Simulation summary

At the r²SCAN level, Ba2Pt5Ag5 [Pmmm] shows an interband ε2 (0.5 eV) of 15, an interband ε2 (0.75 eV) of 9.6, an interband ε2 (1 eV) of 11, an interband ε2 (1.25 eV) of 19, an interband ε2 (1.5 eV) of 24 and an interband ε2 (2 eV) of 23.

According to r²SCAN, Ti2VPdN [P4/mmm] has an interband ε2 (3 eV) of 14 and an interband ε2 (5 eV) of 8.4.

At the r²SCAN level, TaSe4 [P4/mcc] shows an interband ε2 (3 eV) of 12 and an interband ε2 (5 eV) of 9.7.

According to r²SCAN, La2Ni5Ga3 [Ibam] has an interband ε2 (3 eV) of 11 and an interband ε2 (5 eV) of 5.8.